Calculated properties

When a neutral vacancy on the iridium sublattice in GaIrFe6 [R-3m, #166] (32 atoms/cell) is calculated with r2SCAN meta-GGA, the electronic DOS in a window of about ±0.4 eV centered on the Fermi energy is 0.470 states/eV per atom, the spin polarization near E_F is -22.87 %, the total spin moment per cell is 67.95 Bohr magnetons and the maximum local spin moment is 3.100 Bohr magnetons.
When Mg3Ge2 [P43212, #96] is calculated with r²SCAN-L, the electronic DOS in a window of about ±0.4 eV centered on the Fermi energy is 0.283 states/eV per atom.
We ran HSE06 hybrid DFT on BiInAuNi3 [P3m1, #156] and found that its electronic DOS in a window of about ±0.4 eV centered on the Fermi energy is 0.353 states/eV per atom.
When PdHf2Si2 [Immm, #71] is calculated with r2SCAN meta-GGA, the electronic DOS in a window of about ±0.4 eV centered on the Fermi energy is 0.494 states/eV per atom.
When nickel replacing zinc (next to 4 Ag and 8 Zn) in Zn5Ag4 [I4/mmm, #139] (on 1 of 15 sublattice sites) is calculated with r²SCAN+rVV10, the electronic DOS in a window of about ±0.4 eV centered on the Fermi energy is 0.274 states/eV per atom.
When BiAg4In2Sb [Amm2, #38] is calculated with optB88-vdW, the electronic DOS in a window of about ±0.4 eV centered on the Fermi energy is 0.366 states/eV per atom.
When ZnCo3Y4 [Pmm2, #25] is calculated with GGA-PBEsol (remark: doubtful: it relaxed to a cell whose proportions differ from the given one's by over 8%), the electronic DOS in a window of about ±0.4 eV centered on the Fermi energy is 1.022 states/eV per atom, the spin polarization near E_F is -15.18 % and the maximum local spin moment is 0.756 Bohr magnetons.
We ran r²SCAN+rVV10 on a neutral vacancy on the aluminum sublattice (14-fold site) in Al8Fe4Sc [I4/mmm, #139] (26 atoms/cell) and found that its electronic DOS in a window of about ±0.4 eV centered on the Fermi energy is 0.513 states/eV per atom, its spin polarization near E_F is -37.54 %, its total spin moment per cell is 14.03 Bohr magnetons and its maximum local spin moment is 2.108 Bohr magnetons.
When cadmium replacing copper in quadruple perovskite V4Cu3NaO12 (on 1 of 6 sublattice sites) is calculated with SG4 (remark: doubtful: the cells may differ in a second way, such as a distortion that only some of them made, so their differences needn't come from the stated change), the electronic DOS in a window of about ±0.4 eV centered on the Fermi energy is 0.318 states/eV per atom.
We ran GGA-PBEsol on SnSc6GeN [F-43m, #216] and found that its electronic DOS in a window of about ±0.4 eV centered on the Fermi energy is 1.020 states/eV per atom and its energy relative to the composition-weighted average of Sc6Sn2N and Sc6Ge2N in their Fm-3m forms is 9.431 meV per atom.
When Sc19SbGe12 [P312] is calculated with r2SCAN meta-GGA, the electronic DOS in a window of about ±0.4 eV centered on the Fermi energy is 0.591 states/eV per atom.
We ran r²SCAN-L on Ge [I4/mmm] and found that its electronic DOS in a window of about ±0.4 eV centered on the Fermi energy is 0.478 states/eV per atom.
We ran optB86b-vdW on lead replacing silicon in Mn5Si3-type Y5Si3 (on 1 of 12 sublattice sites) and found that its electronic DOS in a window of about ±0.4 eV centered on the Fermi energy is 0.671 states/eV per atom.
We ran vdW-DF-cx on a neutral vacancy on the tellurium sublattice (site 2 of 2) in WTa2Se4Te2 [P3m1, #156] (36 atoms/cell) (remark: doubtful: the cells may differ in a second way, such as a distortion that only some of them made, so their differences needn't come from the stated change) and found that its electronic DOS in a window of about ±0.4 eV centered on the Fermi energy is 0.516 states/eV per atom.
We ran HISS on AuSb3Se3 [P21/m, #11] and found that its electronic DOS in a window of about ±0.4 eV centered on the Fermi energy is 0.263 states/eV per atom.
When Nb2Rh3Ni3 [Pmmm] is calculated with HSE06 hybrid DFT, the electronic DOS in a window of about ±0.4 eV centered on the Fermi energy is 0.403 states/eV per atom.
When V3Ga2N [P4132] is calculated with r²SCAN+D3(BJ)-ATM, the electronic DOS in a window of about ±0.4 eV centered on the Fermi energy is 0.581 states/eV per atom.
We ran BEEF-vdW on neutral indium on the antimony site (4-fold site) in InPd4Ca2Sb3 [P-4m2, #115] (30 atoms/cell) and found that its electronic DOS in a window of about ±0.4 eV centered on the Fermi energy is 0.493 states/eV per atom.
When platinum replacing zirconium (6-fold site) in hexagonal ZrO (on 1 of 27 sublattice sites) is calculated with rMS-RPBEl, the electronic DOS in a window of about ±0.4 eV centered on the Fermi energy is 0.224 states/eV per atom.
We ran r²SCAN+rVV10 on a neutral Sr vacancy in Sr3LaFe4O12 [Im-3m] (40-atom cell) and found that its electronic DOS in a window of about ±0.4 eV centered on the Fermi energy is 0.165 states/eV per atom and its maximum local spin moment is 3.297 Bohr magnetons.
When F substituting for O in CaCuO2 [P4/mmm] (1 in 16) is calculated with DFT-LDA, the electronic DOS in a window of about ±0.4 eV centered on the Fermi energy is 0.163 states/eV per atom.
When neutral tantalum on the tungsten site (next to 1 Mo and 7 Ta) in MoW6Ta5 [Immm, #71] (24 atoms/cell) is calculated with HSE06 hybrid DFT, the electronic DOS in a window of about ±0.4 eV centered on the Fermi energy is 0.564 states/eV per atom.
We ran LDA (VWN) on Fe substituting for Ir in HfIrRhSn [I-4m2] (20% Fe) (remark: doubtful: the average over energy may be far from the value at the Fermi level itself, and can even change the other way) and found that its electronic DOS in a window of about ±0.4 eV centered on the Fermi energy is 0.435 states/eV per atom.
We ran r2SCAN meta-GGA on Cu10Au5Ag [Immm, #71] and found that its electronic DOS in a window of about ±0.4 eV centered on the Fermi energy is 0.258 states/eV per atom and its energy relative to the composition-weighted average of Au3Cu5 and Ag3Cu5 in their Cmmm forms is -9.909 meV per atom.
We ran r²SCAN-L on NbTi5CN5 [P3m1, #156] and found that its electronic DOS in a window of about ±0.4 eV centered on the Fermi energy is 0.396 states/eV per atom.
We ran r2SCAN meta-GGA on zinc replacing platinum in Pd3PtP [C2/m, #12] (on 1 of 6 sublattice sites) and found that its electronic DOS in a window of about ±0.4 eV centered on the Fermi energy is 0.391 states/eV per atom.
When IrSn2 [Fm-3m] is calculated with DFT-LDA, the electronic DOS in a window of about ±0.4 eV centered on the Fermi energy is 0.420 states/eV per atom.
We ran r2SCAN meta-GGA on platinum replacing iridium in Ga4RhIr2Ba [R-3m, #166] (on 1 of 8 sublattice sites) and found that its electronic DOS in a window of about ±0.4 eV centered on the Fermi energy is 0.400 states/eV per atom.
When calcium replacing strontium in ZnSrSb2 [P4/nmm, #129] (on 1 of 8 sublattice sites) is calculated with HSE06 hybrid DFT (remark: doubtful), the electronic DOS in a window of about ±0.4 eV centered on the Fermi energy is 0.105 states/eV per atom.
We ran DFT-LDA on Zn substituting for Ag in SrAgCuSi2 [I-4m2] (1 in 5) and found that its electronic DOS in a window of about ±0.4 eV centered on the Fermi energy is 0.307 states/eV per atom.
We ran HSE06 hybrid DFT on Sr substituting for Sc in Sc2IrO6 [P42/mnm] (1 in 8) and found that its electronic DOS in a window of about ±0.4 eV centered on the Fermi energy is 0.318 states/eV per atom.
We ran r2SCAN meta-GGA on fluorine replacing carbon in GaMo2C MAX phase (on 1 of 8 sublattice sites) and found that its electronic DOS in a window of about ±0.4 eV centered on the Fermi energy is 0.554 states/eV per atom.